Within r²SCAN, a gold-for-mercury substitution (AuHg) in mercury zinc selenide (HgZn2Se3) (Cc) (site fraction 1/6) is found to have a lattice constant a of 7.098 Å, a lattice constant b of 12.38 Å, a lattice constant c of 7.090 Å, a mean distance from the doped site to its 4 nearest neighbours of 2.587 Å and a change in volume per atom of -0.852 %.
A palladium-for-copper substitution (PdCu) (site 1 of 3) in Co-Ni-Cu compound Co6NiCu3 (P3m1) (x_Pd = 16.7%) was studied in r²SCAN, where its lattice constant a equals 2.499 Å, its lattice constant c equals 20.68 Å, its mean distance from the doped site to its 12 nearest neighbours equals 2.582 Å and its change in volume per atom equals 2.210 %.
A chlorine-for-selenium substitution (ClSe) in HgCu2SiSe2Te2 (C2) (site fraction 1/8) was studied in r²SCAN, where its lattice constant a equals 12.70 Å, its lattice constant b equals 6.091 Å, its lattice constant c equals 6.034 Å, its mean distance from the doped site to its 4 nearest neighbours equals 3.090 Å and its change in volume per atom equals 2.930 %.
Co substituting for Cu in Mg3Y2Cu (R-3m) (1 in 4) was studied in r²SCAN, where its lattice constant a equals 5.829 Å, its lattice constant c equals 14.13 Å, its mean distance from the doped site to its 6 nearest neighbours equals 2.871 Å and its change in volume per atom equals -0.590 %.